First-principles data

With SOGGA, we obtain for Cd₂Hg₄STe₅ (P3m1, #156) (remark: without LO-TO splitting) a highest zone-center phonon frequency of 264 cm⁻¹.